| crystal | symmetry | functional | elastic constant (C44) [GPa] | elastic constant (C55) [GPa] | elastic constant (C66) [GPa] |
|---|---|---|---|---|---|
| IrPt₅ | No. 65 | r²SCAN | 88.9 | 96.5 | 86.4 |